Calculated properties

Task: estimate the GFN1-xTB (tight binding) result for rhombohedral ordered In0.5Ga0.5P (R3m, rhombohedral).
Answer: lowest optical phonon at the zone centre (negative if imaginary) 39.80 cm⁻¹

Task: estimate the PBEsol result for orthorhombic SnPb4S3Se2 (Imm2, orthorhombic).
Answer: lowest optical phonon at the zone centre (negative if imaginary) -82.55 cm⁻¹

Q: What does PET-MAD-S 1.6 (machine-learned potential) give for gamma-AlTi (-3% [001] uniaxial strain, lateral dimensions fixed)?
A: The lowest optical phonon at the zone centre (negative if imaginary) is 302.4 cm⁻¹.

Q: What does r2SCAN+rVV10 give for monoclinic Ti2SnS6 (C2/m, monoclinic) (lattice parameters set to SnTi2Se6 values)?
A: The lowest optical phonon at the zone centre (negative if imaginary) is 19.71 cm⁻¹.

Q: What does PBEsol give for tetragonal InPt2MgBa (I-4m2, tetragonal)?
A: The lowest optical phonon at the zone centre (negative if imaginary) is 78.90 cm⁻¹, the resistivity from phonons at 300 K (in the basal plane) is 16.21 μΩ cm, the resistivity from phonons at 300 K (along c) is 16.57 μΩ cm, the electron-phonon coupling constant λ is 0.320 and the electrons' mean free path at 300 K is 9.770 nm.

Q: What does HSE06 give for tetragonal LuSbO4 (I4_1/a, tetragonal) (lattice parameters set to LaSbO4 values)?
A: The lowest optical phonon at the zone centre (negative if imaginary) is 54.00 cm⁻¹.

Task: estimate the HSE06+D3(BJ) result for OsOBr2 (Immm) (on the lattice of OsOCl2).
Answer: lowest optical phonon at the zone centre (negative if imaginary) 104.5 cm⁻¹

Task: estimate the r2SCAN result for tetragonal Lu2Ba3O7 (I4/mmm, tetragonal) (P = 12 GPa).
Answer: lowest optical phonon at the zone centre (negative if imaginary) 61.86 cm⁻¹

Task: estimate the PBEsol result for orthorhombic ordered In0.75Al0.25As0.5Sb0.5 (Cmm2, orthorhombic) (under uniaxial strain of +0.5% in the [010] direction).
Answer: lowest optical phonon at the zone centre (negative if imaginary) 40.66 cm⁻¹

Q: What does HSE06+D3(BJ) give for VS2 (R-3m) (-0.8% biaxial strain in the (0001) plane)?
A: The lowest optical phonon at the zone centre (negative if imaginary) is 227.1 cm⁻¹.

Q: What does r2SCAN give for orthorhombic ordered InAs0.25Sb0.75 (Pmm2, orthorhombic) ((001)-plane biaxial strain: +1%)?
A: The lowest optical phonon at the zone centre (negative if imaginary) is 41.00 cm⁻¹.

Q: What does PBEsol give for cubic SnCdF6 (Fm-3m, cubic) (lattice parameters set to CaSnF6 values)?
A: The lowest optical phonon at the zone centre (negative if imaginary) is -28.76 cm⁻¹, the mean electronic relative permittivity is 2.111, the long-wavelength refractive index (mean over directions) is 1.453 and the birefringence (extraordinary less ordinary index) is 0.000.